Computed values

CaYPt2 (P4/mmm) was studied in r²SCAN+rVV10, where its DOS near E_F (about ±0.2 eV) equals 0.402 states/eV per atom and its Fermi velocity averaged over the Fermi surface equals 7.455 10⁵ m/s.
intermetallic TaZn2Al (P4/mmm, no. 123) was studied in PBEsol, where its elastic stiffness c33 equals 244.4 GPa, its elastic stiffness c44 equals 104.7 GPa, its Poisson's ratio (Hill) equals 0.238, its isotropic aggregate V_P equals 5.298 km/s, its transverse sound velocity v_t of the polycrystalline aggregate equals 3.104 km/s and its Debye temperature from elastic constants equals 418.1 K.
Within PBEsol, MgSc2CSn (P4/mmm) is found to have a formation energy of -0.63 eV/atom.
Within r²SCAN+rVV10, NiTeSe4 (P-1, no. 2) is found to have a formation energy of -0.07 eV/atom.